* CsYSSe (R3m, no. 160): r2SCAN effective mass of electrons 0.54 m₀